At the rev-vdW-DF2 level, the reaction BHCl* → BCl* + H* on Ir(111) (remark: the saddle is mainly another motion than the bond's breaking) shows a TS B···H distance (bond cleavage) of 1.22 Å, a modulus of the imaginary harmonic frequency of the transition structure on a rigid slab of 311 cm-1, a net Bader charge of the adsorbate at the transition state of 0.04 e and an E_ZPE(TS) − E_ZPE(IS) of -0.03 eV.
At the ωB97M-V/SMD//B3LYP-D4 level, H3PO4-assisted aqueous Si–N bond hydrolysis at Si(NH2)2-NH in the cyclic silicon nitride cluster model Si(NH2)2NH(SiH2NH) (associative attack at 1 molar etchant, with 3 more water molecules included explicitly) (remark: this method missed its lab check) shows a ΔE_elec of the adduct intermediate Int3 vs. separated reactants of -153.8 kJ/mol, an electronic energy of the fourth transition state relative to the separated reactants (Si-O forms and H transfer) of -118.6 kJ/mol, an E(adduct INT4) − E(separated reactants) of -199.5 kJ/mol, an Eel(TS5, Si–O cleavage) − Eel(separated reactants) of -108.3 kJ/mol, a relative electronic energy of adduct IM5 (separated reactants as zero) of -161.7 kJ/mol and an electronic energy of the sixth transition state relative to the separated reactants (Si-N breaks) of -149.1 kJ/mol.
At the CCSD(T)-corrected RPA+rSE//r²SCAN+rVV10 level, EtSH adsorbed on bare α-quartz SiO2(0001), closed by siloxane bridges (molecularly adsorbed at 0.70 per nm²) (remark: not checked against measurements) shows an adsorption energy E_ads (negative = exothermic) of -0.26 eV.
According to harmonic transition-state theory on rev-vdW-DF2, decomposition of adsorbed Ti(NH3)I2 to adsorbed TiI2 and adsorbed NH3 on N/Ti-terminated TiN(100) (remark: this method missed its lab check on barriers) has a log10(kf/s⁻¹) at 200 °C of 10.6, a log10(kf/s⁻¹) at 300 °C of 10.9, a log10(kf/s⁻¹) at 400 °C of 11.1 and a lg(k_rev/s⁻¹) at 300 °C, site-normalised, unit coverages of 11.3.
According to r2SCAN meta-GGA, wurtzite ZnO with Be on 8.33% of the cation sites (stress-free, one quasi-random Zn44Be4O48 cell, uniform polarization reversal through the layered hexagonal structure) (remark: not checked against measurements) has a transition-state energy for polarization switching, relative to the initial polar state of 146.5 meV per formula unit, an E_reversed − E_initial (dopants fixed in place) of 0.0 meV per formula unit and a switched charge density along c divided by two (Ps) of 87.4 μC/cm2.
According to PBEsol + defect scattering theory, RhSi [P213] (remark: not checked against measurements; this defect holds the excess only below a site fraction of about 1e-04 at 400 °C; only the initial slope, as a whole at.% may add far less; may not be converged with the cell's size) has a vacancy resistivity per at.% of Rh in excess of stoichiometry, dilute limit, for vacant Si sites of 1120 μΩ-cm.
At the ωB97M-V//ωB97X-D3(BJ) level, the gas-phase dissociative ionization e⁻ + SiO(OH)2 → SiO(OH) + OH⁺ + 2 e⁻ (remark: not checked against measurements) shows a thermochemical threshold Eth(0 K) of 18.38 eV.
According to r²SCAN+rVV10, the etch step (*N)2(*NH)SiF + HF(g) + H2O(g) → (*N)2SiF2···*NH2 + H2O(g) (HF adding across the Si-N back bond (to *NH), with H2O as the proton's relay) on OH/NH-terminated β-Si3N4(0001) (6.0 OH/nm², 6.0 NH/nm²) (cell area 1.50 nm²) (remark: the surface is metastable, as it has a lower form; charges from the smooth valence density) has a transition-state Bader charge q of the reacting silicon atom of 3.18 e, a transition-state Bader charge q of the reacting nitrogen atom of -1.92 e, a transition-state Bader charge q of the reacting fluorine atom of -0.85 e and a transition-state Bader charge q of the reacting oxygen atom of -1.28 e.
According to HSE06 on r²SCAN geometries, an O atom (bonded to 1 In and 2 Ga; 2.87 Å from the defect) at an O vacancy (charge 0; the missing O was bonded to 1 In, 1 Ga and 1 Zn; nearest metals Ga at 1.5 Å, In at 1.7 Å, Zn at 2.0 Å, Ga at 3.1 Å and Zn at 3.5 Å) in non-crystalline In–Ga–Zn oxide with [In]:[Ga]:[Zn] = 2:1:1 (remark: such values missed their lab check; a learned potential made the glass) has a ¹⁷O quadrupolar coupling constant C_Q of 5.98 MHz.
According to r²SCAN+rVV10, the reaction SiH4(g) → SiH3* + H* (dissociative adsorption; SiH3 goes to the Ga adatom and H to the Ga rest atom) at an adatom and the nearest rest atom (bare Ga and bare Ga) on clean Ga-adatom GaN(0001)-(2×2) surface (1.05 nm² supercell) (remark: other bonds change too) has a zero-point energy correction to the activation energy from the adsorbed state of -0.03 eV and a zero-point energy correction to the transition-state energy relative to the separated reactants of 0.01 eV.
At the r²SCAN+rVV10 level, the reaction Zr-O + H2O → Zr-OH + H-O of one molecule with one Zr-O bond in ZrSiO4 in the amorphous state (at one typical 1.99 Å bond of the attacked ZrO8 unit, leaving O attached to 1 Si and 1 Zr, its other bond at 160° to this one) (remark: a learned potential made the glass; other bonds change too; rough, as the saddle's unstable mode wasn't resolved; the attacked bond doesn't fully break; a higher saddle may lie on the way) shows a ΔZPE‡ relative to the separated gas molecule and glass host of 0.12 eV.
At the harmonic transition-state theory on rev-vdW-DF2 level, the decomposition of the OH adsorbate to H and O adatoms on aluminum-terminated Al3Ta(110) (remark: this method missed its lab check on barriers) shows a log10(kf/s⁻¹) at 200 °C of 4.5, a log10(kf/s⁻¹) at 300 °C of 6.0 and a log10(kf/s⁻¹) at 400 °C of 7.0.
According to ωB97M-V//ωB97X-D3(BJ), gaseous TaCl5(NH3) (name: amminepentachlorotantalum) (remark: not checked against measurements; far from the other functionals) has a VIE of 10.73 eV.
At the r²SCAN+rVV10 level, tricarbonyl(trimethylenemethane)ruthenium adsorbed on a full inhibitor layer of N,N-dimethylaniline (bound by PhNMe2 → C8H10N* + ½ H2; 1.9 per nm²) on bare Ru(0001) (1.57 nm² cell) shows a d(O_mol···H_inh), shortest of 2.50 Å, a z(Ru, precursor) − z(top heavy atom, undisturbed layer) of 2.6 Å and a sum of the Bader net atomic charges over the adsorbed molecule of -0.03 e.
At the r2SCAN meta-GGA level, the 24 Zn atoms in amorphous InGaZnO4 (cooled at 270 K/ps) (defect-free, quenched sample 7) (remark: not checked against measurements; a learned potential made the glass) shows a standard deviation of per-atom Zn 1s binding-energy shifts in the initial-state approximation of 0.19 eV, a lowest initial-state Zn 1s core-level shift (CLS) with respect to the mean binding energy of -0.34 eV and a maximum initial-state Zn 1s binding-energy shift relative to the mean over these atoms of 0.41 eV.
At the r²SCAN+rVV10 level, polar orthorhombic (space group No. 29) Hf0.5Zr0.5O2 co-substituted with Y (6.25% of cation sites) and Sc (6.25% of cation sites) plus compensating O-site vacancies (3.12% of O sites) (zero stress, single Hf14Zr14Y2Sc2O62 SQS, single domain, axis 1 ∥ long axis, axis 3 ∥ P (fluorite reference)) (remark: not checked against measurements; the polar phase is strongly distorted; functionals disagree widely) shows a piezoelectric charge constant d33 of 0.4 pm/V and an effective d33,f of a film clamped by its substrate, along c of 1.89 pm/V.
At the rev-vdW-DF2 on r²SCAN+rVV10 geometries level, one Kr atom in Si2N2O in the amorphous state (at the minimum-energy site of one simulation cell, centre 3.21 Å from the closest atom of the guest-free glass, closest contact Kr···O = 3.26 Å) (remark: not checked against measurements; a learned potential made the glass) shows a solution energy (relative to the free gas, negative if bound) of -0.27 eV.
According to ωB97M-V//ωB97X-D3(BJ), the gas-phase dissociation AuMe(CO)⁺ → AuMe + CO⁺ (remark: not checked against measurements) has a dissociation energy D_0 of 6.51 eV.
According to r²SCAN+rVV10, one Ta atom on free-standing pristine monolayer 1H-MoTe2 (remark: this method missed its lab check) has an adsorption energy at the most stable site, relative to the isolated atom (positive = bound) of 6.43 eV and an E_f at the lowest-energy site (μ_Ta = bulk Ta) of 1.87 eV.
At the rev-vdW-DF2 level, TiP-type zirconium monophosphide (remark: not checked against measurements) shows a free energy of formation from the elements (solid Zr + black phosphorus) at 200 °C, harmonic approximation of -1.427 eV atom⁻¹, a free energy of formation from the elements (solid Zr + black phosphorus) at 300 °C, harmonic approximation of -1.420 eV atom⁻¹ and a free energy of formation from the elements (solid Zr + black phosphorus) at 400 °C, harmonic approximation of -1.413 eV atom⁻¹.
According to DD-PBE0 on r²SCAN geometries, a single interstitial Cs atom in a-InGaZnO4 (+1 charge state, Fermi level at the middle of the gap, averaged over supercells using the most stable site in each) (remark: not checked against measurements; a learned potential made the glass) has a solution energy relative to a free cesium atom of -1.79 eV.
At the optB88-vdW//PBE0-D3(BJ) level, the gas-phase reaction CH3N(CH3)CH2CHCH2 → N(CH3)2 + CH2CHCH2 (remark: not checked against measurements) shows a reaction enthalpy at 298 K of 245.2 kJ/mol.
At the ωB97M-V/C-PCM//B3LYP-D4 level, the aqueous cleavage of the Si-O bond of Si(OH)F2-OH by HF with H3O⁺ (3 further explicit waters, etchant at 1 mol/L, its parts already together, associative path) (remark: this method missed its lab check) shows an activation free energy at 25 °C (largest rise from the reactants or any earlier minimum) of 54.9 kJ/mol and a log₁₀(k_TST/s⁻¹) per bond (25 °C, [preassociated etchant] = 1 M) of 3.2.
According to r²SCAN on r²SCAN+rVV10 geometries, Na_Pb at the 180° (100) domain wall in tetragonal PbTiO3 (a, b lattice-matched to SrTiO3, defect charge -1 e, position (0, 0, 0) in fractions of the non-polar parent unit cell, 1 defect/65 Å² of domain wall, wall constrained to stay flat while moving) (remark: not checked against measurements) has a domain-wall motion barrier without the defect, for the same wall area of 0.331 eV.